At the r2SCAN+rVV10 level, an unsupported 6-cation-layer HfO2 (110) slab cleaved from the tetragonal P42/nmc phase (planes indexed in a 3.6 × 3.6 × 5.2 Å lattice, strained by -1.5% along both in-plane axes, bare surfaces) (remark: not checked against measurements; it may have no barrier to the lower form; only metastable) shows an average cation Bader charge in cation layer 1 from the surface (averaged over both surfaces) of 2.59 e, an average cation Bader charge in cation layer 2 from the surface (averaged over both surfaces) of 2.66 e and an average cation Bader charge in cation layer 3 from the surface (averaged over both surfaces) of 2.66 e.
According to r2SCAN+rVV10, a freestanding (011)-oriented Hf0.5Zr0.5O2 thin film 4 cation layers thick, cut from the ferroelectric orthorhombic Pca2_1 phase (polarization along the c axis, alternating Hf/Zr layers, OH⁻ added to the positive side and H⁺ to the negative side, 1 of each per 37 Å² surface cell) (remark: not checked against measurements) has an average cation Bader charge in cation layer 1 (counted from the positive polar surface) of 2.62 e, an average cation Bader charge in cation layer 2 (counted from the positive polar surface) of 2.64 e, an average cation Bader charge in cation layer 3 (counted from the positive polar surface) of 2.67 e and an average cation Bader charge in cation layer 4 (counted from the positive polar surface) of 2.60 e.